Simulation summary

formula, case, theory, remark, isotropic ¹³C hyperfine coupling constant [MHz], dipolar ¹³C hyperfine coupling constant T (A∥ = a_iso + 2T) [MHz]
3C-SiC, "Cl_C defect, 3C polytype, charge +2, spin 1/2, about Td symmetry, nucleus: C with 4 Si at 1.86 to 1.89 Å, 4.49 Å from the atom with the most spin, mean of 12 alike", r2SCAN on HSE06 geometries, the cell is far too small for this state; in a test radical the isotropic part was over 25% off the all-electron value, 15.9, 0.05